| Crystal | Space group | Theory | Drude plasma energy ħΩ_p [eV] | Fermi velocity v<sub>F</sub> (rms) [×10⁵ m/s] | Product of electrical resistivity ρ and carrier mean free path λ [×10⁻¹⁶ Ω m²] | Lowest Drude plasma frequency [eV] | Maximum plasma energy ħω_p [eV] | Best-axis ρλ [×10⁻¹⁶ Ω m²] |
|---|---|---|---|---|---|---|---|---|
| Pd1 Pt2 Y3 | Cmmm, No. 65 | r2SCAN | 6.25 | 7.79 | 10.1 | 5.91 | 6.51 | 9.26 |